Crystal; Symmetry; Case; Method; Remark; Nuclear quadrupole coupling constant C_Q of ⁷³Ge [MHz]; Electric field gradient asymmetry parameter; net spin within the atom's Voronoi cell [electrons]; l = 0 projected spin population in the atom's PAW sphere [electrons]; Atomic p spin population ρ_p (PAW sphere) [electrons]; d-orbital spin population in the atom's PAW sphere [electrons]
alpha-quartz GeO2; P3121; N on O's site next to Y on Ge's site, charge +1, spin 1/2, about C1 symmetry, nucleus: Ge with 3 O at 1.73 to 1.79 Å and 1 N at 1.89 Å, part of the defect, 1.89 Å from the atom with the most spin; DFT-HSE06; a lower, rearranged state exists; 27.2; 0.78; 0.002; -0.006; -0.007; 0.005